We ran TASK on regular Si-Si bond + H, near the SiO2/Si0.5Ge0.5(001) interface (Si0.5Ge0.5 strained to Si) (z = 1.6 Å into Si0.5Ge0.5, with z = 0 at interface 1) (remark: one site in one model; its depth differs with its charge; the same calculation in HSE06 missed its lab check) and found that its (+1/-1) charge transition level above the VBM of Si0.5Ge0.5 is 0.20 eV.

We ran TASK on a Si dangling bond (backed by one Ge, one O and one Si) with Sb in place of the Si near the interface of HfO2/SiO2 on Si0.5Ge0.5(001) strained to Si (0.6 Å into the Si0.5Ge0.5 from interface 1, the upper (001) face of Si0.5Ge0.5 against SiO2) (remark: one site in one model; one charge is only metastable; the same calculation in HSE06 missed its lab check) and found that its (0/-2) charge transition level above the VBM of Si0.5Ge0.5 is 0.82 eV and its (-1/-2) charge transition level above the VBM of Si0.5Ge0.5 is 0.94 eV.

We ran HISS on V_Si near the interface of Si0.5Ge0.5 grown pseudomorphically on Si(001) (2.0 Å on the Si side of interface 1, site bonded to 4 Si atoms) (remark: one site in one model; one charge is only metastable; a nearby site is lower; a lower state of another sort isn't counted; the same calculation in HSE06 missed its lab check) and found that its (+2/+1) charge transition level above the VBM of Si0.5Ge0.5 is -0.34 eV, its (+2/0) charge transition level above the VBM of Si0.5Ge0.5 is -0.25 eV and its (+1/0) charge transition level above the VBM of Si0.5Ge0.5 is -0.16 eV.